* Heusler LuCu2In (1 1 0), 6.8 Å thick layer: PBE+D3(BJ) work function 3.84 eV
* SnGe5 [Imm2]: DFT-PBEsol volume 24.7 Å³ per atom
* orthorhombic Hg2ZnTe3 (0 1 0) [Imm2], 13.8 Å thick layer: DFT-r2SCAN ionization potential 5.17 eV
* tetragonal SnGeO4 (0 0 1) [I41/a], 10.7 Å thick layer: MS2 electron affinity 6.39 eV